compound & space group & system & theory & remark & result \\
\hline
hydroxylated anatase TiO2(001), with 4.7 terminal OH per nm² & - & O atom (bonded to H and O, and to Ti of the surface) of intact adsorbed H2O2, coverage 0.78 per nm² & r2SCAN on r2SCAN+rVV10 geometries & the real surface's full reconstruction is left out & Bader charge of O (ground state) -0.67 e \\
non-crystalline Al$_{2}$O$_{3}$ carrying 7.2 fluorine atoms per nm² of surface & - & O atom (bonded to C) of intact adsorbed CO2, adsorption density 0.90 nm⁻² & r2SCAN on r2SCAN+rVV10 geometries & one small patch, and a learned potential made the glass; the surface is metastable, as it has a lower form; less sure, as electrons probably drifted into a level that the hole pulls down & Bader charge of O (with the core hole, counting its charge) -0.55 e; adsorbate's gain of Bader electrons with the core hole (which overstates the charge transfer) 0.13 \\
buckled-dimer Si$_{0.5}$Ge$_{0.5}$(100)p(2×2) surface without adsorbates & - & O atom (bonded to O, and to Ge of the surface) of intact adsorbed O3, adsorption density 0.82 nm⁻² & r2SCAN on r2SCAN+rVV10 geometries & one random arrangement of the alloy; at best metastable, as a reacted form is lower; less sure, as electrons probably drifted into a level that the hole pulls down & Bader charge of O (with the core hole, counting its charge) -0.32 e; adsorbate's gain of Bader electrons with the core hole (which overstates the charge transfer) 0.48 \\
amorphous SiO2 with 4.1 OH per nm² & - & O atom (in a molecule with no bond to the surface; bonded to C; accepting 2 H bonds from O) of intact adsorbed HCHO, coverage 0.69 per nm² & r2SCAN on r2SCAN+rVV10 geometries & one small patch, and a learned potential made the glass; the surface is metastable, as it has a lower form; at best metastable, as a reacted form is lower; less sure, as electrons probably drifted into a level that the hole pulls down & Bader charge of O (with the core hole, counting its charge) -0.66 e; adsorbate's gain of Bader electrons with the core hole (which overstates the charge transfer) 0.25 \\
hydroxylated monoclinic HfO$_{2}$ (001) facet with 7.6 μ-OH groups per nm² & - & surface O atom (bonded to H and 2 Hf; 0.2 Å below the adsorbate-free surface's top heavy atom) beside reacted NF3 (split into NO (with O from the slab, on O) and 3 × F (on Hf)), adsorption density 0.95 nm⁻² & r2SCAN on r2SCAN+rVV10 geometries & other products may be lower & Bader charge of O (ground state) -1.34 e; Bader charge of O (with the core hole, counting its charge) -0.83 e \\
amorphous InGaZnO4 with 6.9 OH per nm² & - & surface O atom (bonded to Ga, and to Mo of the adsorbate; 1.3 Å below the adsorbate-free surface's top heavy atom; one of 2 alike) beside the adsorbed product of the step O-H* + O-MoF5* → (O)2MoF4* + HF (earlier: MoF6 binds at O-H and loses F as HF), coverage 0.86 per nm² & r2SCAN on r2SCAN+rVV10 geometries & one small patch, and a learned potential made the glass; the surface is metastable, as it has a lower form; the product may have lower forms & Bader charge of O (ground state) -0.92 e \\
added oxygen atom in amorphous Ru$_{50}$Ti$_{50}$ & - & in one cell, at the highest saddle of the easiest endless path, with nearby atoms Ti 2.01, Ti 2.05, Ru 2.08, Ti 2.13, Ru 2.31 Å away & r2SCAN meta-GGA & a learned potential made the glass & Bader charge of O -1.28 e; rough partial volume of O 6.4 Å³; largest displacement of a host atom (one of Ru) 0.96 Å \\
GaN(0001) slab with a mixed top termination of 75% Ga–OH and 25% Ga–H$_{2}$O & - & surface O atom (bonded to H and Ga, and to In of the adsorbate; donating an H bond to O; level with the adsorbate-free surface's top heavy atom; one of 2 alike) beside the adsorbed product of the step O-H* + InMe3 → O-InMe2* + CH4, adsorption density 0.95 nm⁻² & r2SCAN on r2SCAN+rVV10 geometries & the slab has an unscreened polarization field; the surface is metastable, as it has a lower form; the product may have lower forms & Bader charge of O (ground state) -1.32 e; Bader charge of O (with the core hole, counting its charge) -0.82 e; range of the initial-state O 1s shifts over the like atoms (highest less lowest) 0.06 eV \\
(2×1)-reconstructed Ge(100) surface with one Ge–OH and one Ge–H per dimer, all Ge–OH on the same side of the row & - & surface O atom (bonded to Ge, and to Ti of the adsorbate; 0.1 Å above the adsorbate-free surface's top heavy atom) beside the adsorbed product of the step O-H* + Ti(OiPr)4 → O-Ti(OiPr)3* + iPrOH, adsorption density 0.78 nm⁻² & r2SCAN on r2SCAN+rVV10 geometries & the product may have lower forms & Bader charge of O (ground state) -1.19 e; Bader charge of O (with the core hole, counting its charge) -0.75 e \\
bixbyite (Ia-3) In$_{2}$O$_{3}$ with a hydroxylated (111) face carrying bridging OH at an areal density of 3.4 nm⁻² & - & O atom (in HO2; bonded to O, and to 2 In of the surface) of the adsorbed product of the step OH* + H2O2 → OOH* + H2O, adsorption density 0.56 nm⁻² & r2SCAN on r2SCAN+rVV10 geometries & the product may have lower forms; less sure, as electrons probably drifted into a level that the hole pulls down & Bader charge of O (with the core hole, counting its charge) -0.34 e; adsorbate's gain of Bader electrons with the core hole (which overstates the charge transfer) 0.46 \\
hydroxylated hexagonal La2O3(0001), with 10.0 OH per nm² & - & surface O atom (bonded to H and 2 La, and to Al of the adsorbate; donating an H bond to O; 0.1 Å above the adsorbate-free surface's top heavy atom) beside the adsorbed product of the step O-H* + AlMe2(OiPr) → O-AlMe(OiPr)* + CH4, coverage 0.83 per nm² & r2SCAN on r2SCAN+rVV10 geometries & one of several forms of this termination; the surface is metastable, as it has a lower form; the product may have lower forms & Bader charge of O (ground state) -1.49 e \\
AlN & - & Ge$_{\mathrm{Al}}$-O$_{\mathrm{N}}$ pair, charge -2, atom: O with 3 Al at 1.78 to 1.80 Å, part of the defect & r2SCAN meta-GGA & - & Bader charge of O (ground state) -1.74 e \\
hydroxylated monoclinic ZrO$_{2}$ ($\bar{1}$11) facet with 4.5 μ-OH groups per nm² & - & O atom (bonded to C, and to Zr of the surface) of intact adsorbed benzaldehyde, adsorption density 0.75 nm⁻² & r2SCAN on r2SCAN+rVV10 geometries & a bond of the surface opens & Bader charge of O (ground state) -1.26 e; Bader charge of O (with the core hole, counting its charge) -0.73 e; adsorbate's gain of Bader electrons with the core hole (which overstates the charge transfer) 0.30 \\
V$_{2}$N & #162 & one O atom captured by the N monovacancy, lowest in energy of the symmetry-distinct N sites, O–V coordination number 6 & r2SCAN meta-GGA & - & Bader charge of O -1.40 e; Bader volume of O 8.4 Å³ \\
bare (111) face of Cu$_{2}$O & - & O atom (in C5HF6O2; bonded to C, and to Cu of the surface; one of 2 alike) of reacted hexafluoroacetylacetone (enol) (split into C5HF6O2 (on Cu) and H (on O)), adsorption density 0.81 nm⁻² & r2SCAN on r2SCAN+rVV10 geometries & another termination may be more stable; the surface is metastable, as it has a lower form; includes a rearrangement of the slab; other products may be lower; less sure, as electrons probably drifted into a level that the hole pulls down & Bader charge of O (with the core hole, counting its charge) -0.74 e; adsorbate's gain of Bader electrons with the core hole (which overstates the charge transfer) 0.34 \\
zircon-type ZrSiO$_{4}$ & - & N$_{\mathrm{O}}$-V$_{\mathrm{O}}$ pair, charge state +3 & r2SCAN meta-GGA & - & Bader charge of O (one atom 1.8 Å from the defect's centre) -1.09 e; Bader charge of Zr (one atom 2.0 Å from the defect's centre) 2.65 e; Bader charge of Zr (one atom 2.1 Å from the defect's centre) 2.73 e; Bader charge of O (one atom 2.6 Å from the defect's centre) -1.47 e; Bader charge of O (one atom 2.7 Å from the defect's centre) -1.48 e; Bader charge of Si (one atom 2.9 Å from the defect's centre) 3.14 e \\